{"formula": "unmodified ruthenium (0001)", "case": "ordered monolayer of the phosphonic acid C8H19O3P (R-PO(OH)2 → RPO3H* + ½ H2, R = octyl), coverage 3.17 molecules nm⁻², 1 per surface cell", "xc": "rev-vdW-DF2", "remark": "this kind of calculation missed its lab check; such tilts were far too large", "θ_tilt of the chains (vs surface normal) [deg]": 54}
{"formula": "2H-WS2", "case": "Ti substitutional on W, 2H polytype, at the measured lattice, charge -2, atom: S with 1 Ti at 2.40 Å and 2 W at 2.40 Å, 2.4 Å from the defect", "xc": "HSE06 ΔSCF on r2SCAN geometries", "remark": "such values missed their lab check, which had only other elements", "ΔBE(S 2p) vs. defect-free bulk [eV]": -1.52}
{"formula": "the gas-phase dissociative ionization e⁻ + Ag(C2H4) → Ag + C2H4⁺ + 2 e⁻", "xc": "r2SCAN-D4//ωB97X-D3(BJ)", "remark": "not checked against measurements", "thermodynamic energy threshold E_thr at 0 K [eV]": 10.35}
{"formula": "Si-I", "case": "C substitutional next to Ni at an interstitial site, charge 0, Cs symmetry, local vibrational mode: the 2nd highest of 3 found about its light atoms", "xc": "r²SCAN", "remark": "further local modes may be missing", "KE(defect C)/KE(mode)": 0.81, "fraction of the mode's kinetic energy on a Si atom 2.00 Å from the defect's C atom (largest fraction among 3 such atoms)": 0.09, "2nd largest fractional contribution to the mode kinetic energy among the 3 Si neighbours 2.00 Å away from the C of the defect": 0.03, "fraction of the mode's kinetic energy on a Si atom 2.00 Å from the defect's C atom (3rd largest fraction among 3 such atoms)": 0.03, "angular deviation from ⟨111⟩ of the motion of the carbon atom in the defect [deg]": 18}